DFT results

At the r2SCAN+D4 level, CaMg2P2O8 (space group R-3) shows a direction-averaged hole mass mh (harmonic mean) of 3.317 m_e.
According to r²SCAN, Nb3LiO8 (space group C2/c) has a direction-averaged hole mass mh (harmonic mean) of 1.943 m_e and a maximum zone-centre vibrational frequency of the computational cell of 890.9 cm-1.
At the SCAN+rVV10 level, Sn3O2I2 (space group C2/m) shows a direction-averaged hole mass mh (harmonic mean) of 0.410 m_e.
According to MGGAC, W2NaCs3O8 (space group P-3m1) (remark: doubtful) has a direction-averaged hole mass mh (harmonic mean) of 4.889 m_e.
At the TASK level, FrAgCu2Te2 (space group C2/m) shows a direction-averaged hole mass mh (harmonic mean) of 0.606 m_e.
According to r²SCAN, Cd2ZnBeS2Se2 (space group Pm) has a direction-averaged hole mass mh (harmonic mean) of 0.423 m_e, a maximum zone-centre vibrational frequency of the computational cell of 538.4 cm-1 and an alloy formation enthalpy from the Pmc21 parent compounds BeCdSSe and ZnCdSSe of 8.241 meV per atom.
According to r2SCAN+rVV10, SnBa2F6 (space group Immm) has a direction-averaged hole mass mh (harmonic mean) of 2.589 m_e.
At the BLYP level, rock-salt BaTe (space group Fm-3m) shows a direction-averaged hole mass mh (harmonic mean) of 0.381 m_e.